With PET-OMat-S (machine-learned potential), we obtain for CSi4 (R3m) an atomic volume of 16 A^3/atom.